Computed values

monoclinic bismuth magnesium oxide Bi2MgO4 (space group C2/m), Sn_Bi by the study of a defect in HSE06 (with r²SCAN's lattice and size correction) -> defect's donor level by HSE06, below the conduction-band bottom 1.18 eV, defect's acceptor level by HSE06, above the valence-band top 2.13 eV, defect's deepest level by HSE06, from the nearer band edge 1.18 eV
monoclinic gold indium selenide AuInSe2 (space group C2/m) by r²SCAN+rVV10 -> volume 26.7 Å³ per atom